Calculated properties

compound, space group, functional, result
Mg6STe3Se2, C2/m, DFT-HSE06, average distance from Se to its 6 nearest neighbors 2.793 Å; average distance from Te to its 6 nearest neighbors 2.916 Å
V5Se3S, Cm, DFT-r2SCAN, average distance from Se to its 6 nearest neighbors 2.518 Å; average distance from S to its 6 nearest neighbors 2.410 Å